Q: What does r2SCAN give for BiRhZr [F-43m]?
A: The highest phonon frequency ω_max is 226 cm^-1, the highest LO phonon frequency at Γ is 226 cm^-1, the mean phonon frequency is 146 cm^-1, the Debye temperature ΘD based on the mean phonon frequency ⟨ω⟩ is 280 K, the maximum phonon gap width Δω_max is 20 cm^-1 and the phonon zero-point energy EZP is 27.1 meV per atom.

Task: estimate the r2SCAN and r2SCAN+rVV10 result for InTeO3F [P21/c].
Answer: ε(0) 10.9

Task: estimate the r2SCAN + SOC result for SrIn [Fdd2] (remark: The undoped crystal's own electrons and holes change the coefficient by 10 μV/K or more up to 10²⁰ per cm³ at 300 K, up to 10²¹ at 600 K and up to 10²¹ at 900 K, and the second set's often at heavier doping and lower temperature too. Those values, of which some even have their sign reversed, hang on the overlap, and on giving electrons and holes the same relaxation time. r2SCAN can close a real gap. HSE06 gives these bands no gap).
Answer: Seebeck tensor component Saa at 300 K without doping -35 μV/K, Seebeck tensor component Saa at 600 K without doping -52 μV/K, Seebeck tensor component Saa at 900 K without doping -56 μV/K, intrinsic Seebeck coefficient along the b axis at 300 K -76 μV/K, intrinsic Seebeck coefficient along the b axis at 600 K -120 μV/K and intrinsic Seebeck coefficient along the b axis at 900 K -129 μV/K

Q: What does r2SCAN give for alpha-cristobalite germanium oxide (remark: signs depend on the cell's orientation)?
A: The ionic contribution to the electro-optic coefficient r41 is 0.28 pm/V.

Task: estimate the r2SCAN result for indium antimonate (InSbO4) [P21/c].
Answer: ν of the strongest IR band 473 cm^-1, IR intensity of the most intense mode 1187 km/mol, sum of IR intensities 4442 km/mol and frequency of the highest polar LO mode 758 cm^-1

Task: estimate the r2SCAN result for Ca3Sc2Si3O12 [Ia-3d].
Answer: ν of the strongest IR band 814 cm^-1, IR intensity of the most intense mode 4863 km/mol, sum of IR intensities 17206 km/mol and frequency of the highest polar LO mode 982 cm^-1

Task: estimate the r2SCAN result for BiNiGd [F-43m] (temp. 300 K).
Answer: phonon frequency below which 50% of the heat is carried 68 cm^-1 and phonon frequency below which 90% of the heat is carried 115 cm^-1

Task: estimate the r2SCAN+rVV10 result for AlC4N2H4Br3 [C2/c].
Answer: root-mean-square displacement of nitrogen atoms along a at 298 K 0.136 Å, rms displacement of N along the b axis at 298 K 0.159 Å, root-mean-square displacement of nitrogen along the c axis at 298 K 0.140 Å, root-mean-square displacement of hydrogen atoms along a at 298 K 0.280 Å, rms displacement of H along the b axis at 298 K 0.238 Å and root-mean-square displacement of hydrogen along the c axis at 298 K 0.233 Å

Task: estimate the r2SCAN result for BaYInO4 [P21/c].
Answer: atomic volume 15.3 Å³/atom

Task: estimate the r2SCAN result for InRh2La2 [P4/mbm].
Answer: one-dimensional rms displacement of La atoms at 298 K 0.101 Å, one-dimensional rms displacement of Rh atoms at 298 K 0.143 Å and one-dimensional rms displacement of In atoms at 298 K 0.110 Å

Q: What does HSE06 + SOC give for holes in As2SeS2 [R-3m]?
A: The (PF/τ)_max (300 K) is 28 ×10¹⁰ W/(m K² s), the (PF/τ)_max (600 K) is 64 ×10¹⁰ W/(m K² s) and the (PF/τ)_max (900 K) is 92 ×10¹⁰ W/(m K² s).

Q: What does r2SCAN give for C40 TaSi2 [P6422] (remark: without LO-TO splitting)?
A: The top zone-centre optical mode is 412 cm^-1.

Task: estimate the r2SCAN + SOC result for holes in PtMgBi2O6 [P21/c].
Answer: Seebeck coefficient S at T = 300 K and doping concentration 1e+18 cm⁻³ 668 μV/K, Seebeck coefficient S at T = 300 K and doping concentration 1e+19 cm⁻³ 470 μV/K, Seebeck coefficient S at T = 300 K and doping concentration 1e+20 cm⁻³ 279 μV/K and Seebeck coefficient S at T = 300 K and doping concentration 1e+21 cm⁻³ 115 μV/K

Task: estimate the r2SCAN result for Cr3NiAg2Se8 [R-3m].
Answer: one-dimensional rms displacement of Ag atoms at 298 K 0.118 Å, one-dimensional rms displacement of Ni atoms at 298 K 0.093 Å, one-dimensional rms displacement of Cr atoms at 298 K 0.099 Å and one-dimensional rms displacement of Se atoms at 298 K 0.100 Å

Task: estimate the r2SCAN result for MoTa12O33 [C2].
Answer: wavenumber of the most intense Raman band 927 cm^-1, percentage contribution of the strongest mode to the total integrated Raman intensity 11, scattering efficiency of the strongest Raman-active phonon 190 ×10⁻⁹ per cm per sr, total Raman efficiency S_tot 1700 ×10⁻⁹ per cm per sr and average high-frequency dielectric constant ε∞ 4.54

Q: What does r2SCAN give for MgBa3GeN4 [Pnna]?
A: The root-mean-square displacement of barium atoms along a at 298 K is 0.095 Å, the rms displacement of Ba along the b axis at 298 K is 0.106 Å, the root-mean-square displacement of barium along the c axis at 298 K is 0.098 Å, the root-mean-square displacement of magnesium atoms along a at 298 K is 0.084 Å, the rms displacement of Mg along the b axis at 298 K is 0.076 Å and the root-mean-square displacement of magnesium along the c axis at 298 K is 0.089 Å.